We ran r2SCAN on Ge5Si (P-3m1, trigonal) (-3% biaxial strain in the (0001) plane) and found that its strain normal to the (0001) plane is 0.836 %.

When wurtzite AlP (P63mc) (+1% biaxial strain in the (0001) plane) is calculated with PBEsol, the strain normal to the (0001) plane is -0.521 %.

When B3PSb2 (P3m1, trigonal) (+2% biaxial strain in the (0001) plane) is calculated with PBEsol, the strain normal to the (0001) plane is -0.550 %.

We ran PBE on Cs6OCl4 (R-3c, rhombohedral) (+2% biaxial strain in the (0001) plane) and found that its strain normal to the (0001) plane is -1.051 %.

We ran rev-vdW-DF2 on 2H-chromium diselenide (+2% biaxial strain in the (0001) plane) and found that its strain normal to the (0001) plane is -1.079 %.

When InFeO3 (P6_3/mmc, hexagonal) (-3% biaxial strain in the (0001) plane) is calculated with PBEsol, the strain normal to the (0001) plane is 2.699 %.

We ran PBEsol on SbBN2 (R3m) (-1.6% biaxial strain in the (0001) plane) and found that its strain normal to the (0001) plane is 0.237 %.

We ran PBE on Hf2Zr2N3 (R3m, rhombohedral) (-0.8% biaxial strain in the (0001) plane) and found that its strain normal to the (0001) plane is 0.491 %.